DFT results

RPBE//r2SCAN+rVV10 predicts that the reaction Si2H6(g) → Si2H5* + H* (dissociative adsorption) at two neighbouring top atoms (bare Si and bare Si) on otherwise H-terminated Si(111) (1.15 nm² cell) (remark: not checked against measurements) has an adsorption energy before reaction (negative if bound) of 0.09 eV and a reaction energy (from the separated reactants to the product) of -2.00 eV.